[DFT-LDA] ordered Zn0.5Cd0.5O (P4/mmm, no. 123), (100)-plane biaxial strain: +1.2% (remark: without LO-TO splitting): highest-frequency Γ mode without LO–TO splitting = 479 cm-1